DFT results

[LAK] C substituting for N in a stack of amorphous HfO2 sandwiched between TiN(001) electrodes, with 5.2 nm⁻² of excess O, electrode surface layer at interface 1, local coordination 1×Hf + 5×Ti, areal concentration 8.6×10¹³ cm⁻² (remark: one site in one model): Q_Bader(C) = -1.93 e
[GGA-PBEsol] C_N in the a-HfO2/a-SiO2 stack between TiN(001) contacts with 1.7 excess O per nm², in the electrode's outer plane at interface 1 (with the amorphous HfO2), at a site bonded to 5 Ti, 8.6×10¹³ per cm² (remark: one site in one model): Q_Bader(C) = -1.62 e